Computed values

When ZnCo<sub>3</sub>Fe<sub>2</sub> [Cmmm] is calculated with DFT-r2SCAN, the enthalpy of formation is -0.11 eV/atom.

When NpLaCs<sub>2</sub>S<sub>4</sub> [P-3m1] is calculated with r²SCAN+rVV10, the enthalpy of formation is -2.06 eV/atom.

We ran DFT-r2SCAN on Al<sub>2</sub>Ag<sub>3</sub>Yb [Cmmm] and found that its enthalpy of formation is -0.28 eV/atom.

When Ag<sub>7</sub>Mg<sub>12</sub>Ba<sub>2</sub> [P-6] is calculated with DFT-r2SCAN, the enthalpy of formation is -0.16 eV/atom.

We ran DFT-r2SCAN on RhCo<sub>2</sub>Zr<sub>5</sub> [I4/mcm] and found that its enthalpy of formation is -0.31 eV/atom.

We ran DFT-r2SCAN on Sn<sub>3</sub>GaIr<sub>4</sub>La<sub>2</sub> [P-4m2] and found that its enthalpy of formation is -0.69 eV/atom.

When Li8As2Se [Immm] is calculated with DFT-r2SCAN, the enthalpy of formation is -0.95 eV/atom.

We ran DFT-r2SCAN on RhCo [P-6m2] and found that its enthalpy of formation is 0.02 eV/atom.

When Rb3NdHo2Te6 [C2/m] is calculated with r²SCAN+rVV10, the enthalpy of formation is -1.65 eV/atom.

When Nb<sub>5</sub>EuK<sub>2</sub>O<sub>15</sub> [Pbam] is calculated with DFT-r2SCAN, the enthalpy of formation is -2.91 eV/atom.

We ran DFT-r2SCAN on Ba3Ir2Ga [P21/c] and found that its enthalpy of formation is -0.39 eV/atom.

We ran DFT-r2SCAN on AgIrCa<sub>2</sub>N [P4/mmm] and found that its enthalpy of formation is -0.64 eV/atom.